RPBE//rev-vdW-DF2 run on reaction CH3CH(CH3)NC(CH3)O* + O* → CH3C(CH3)NC(CH3)O* + OH* on the Cu(111) surface (remark: not checked against measurements) finished: ΔE_rxn (species adsorbed separately) = 0.55 eV
r2SCAN+rVV10 run on clean (100) facet of MgO, etch step *MgBr + HBr(g) → *MgBr-Br + H (on 1 O) (HBr splitting its H-Br bond; once the site has reacted with 1 HBr), 1.41 nm² cell (remark: not checked against measurements; other bonds change too; the product isn't quite the equation's) finished: ΔE_rxn from isolated reactants to product = -1.22 eV
rev-vdW-DF2//r2SCAN+rVV10 run on bare Mo(110), reaction Ru(tmm)(CO)3 → Ru(tmm)(CO)2* + CO* (Ru(tmm)(CO)3 = tricarbonyl(trimethylenemethane)ruthenium) at a full inhibitor layer of acetylacetone (enol) (bound by Hacac → C5H7O2* + ½ H2; 3.3 per nm²), 1.54 nm² cell (remark: not checked against measurements) finished: reaction energy to the adsorbed products, relative to the separated reactants = 0.55 eV
rev-vdW-DF2 run on the reaction Al(CH3)3F* → Al(CH3)3* + F* on Al-terminated RuAl(100) precovered with 16.7 F per nm², 1.07 nm² cell (remark: this method puts whole depositions too far uphill; the surface itself rearranges; an adsorbed state may be short-lived; the search may have missed a lower arrangement of the layer) finished: ΔE_rxn (species adsorbed separately) = 0.09 eV